DFT results

compound	symmetry	method	result
YScTa₂O₈	P1	PBEsol	average bond length from Y to its 7 closest atoms 2.311 Å
YNbO₄	P2₁	PBE	average bond length from Y to its 7 closest atoms 2.316 Å
La₂YScO₆	Pm	PBE	average bond length from Y to its 7 closest atoms 2.516 Å; average bond length from Sc to its 7 closest atoms 2.441 Å